{"formula": "YMoGe", "sg": "#62", "xc": "r2SCAN", "formation energy [eV per atom]": -0.56}
{"formula": "Sc3Au2Ga3", "sg": "#189", "xc": "r2SCAN", "formation energy [eV per atom]": -0.69}
{"formula": "Mg8Rh2Pd", "sg": "C2/m", "xc": "r2SCAN", "formation energy [eV per atom]": -0.37}
{"formula": "Au2AgSb", "sg": "#26", "xc": "r2SCAN", "formation energy [eV per atom]": 0.03}